HfSiO₄ (I4₁/amd), Si_Hf-Ti_Hf, charge +1, spin 1/2, about C1 symmetry, nucleus: O with 1 Si at 1.68 Å and 1 Hf at 2.16 Å, with the most spin by r2SCAN on HSE06 geometries => oxygen-17 quadrupole coupling constant (QCC) -10.5 MHz, atomic spin population (Voronoi partitioning) 0.659 electrons
m-HfO₂, point defect Rh_Hf, charge -2, spin 1/2, about C1 symmetry, nucleus: O with 3 Hf at 2.08 to 2.14 Å, 2.54 Å from the atom with the most spin by DD-PBE0 on HSE06 geometries (remark: the sign means little, as η is near 1) => oxygen-17 quadrupole coupling constant (QCC) -0.73 MHz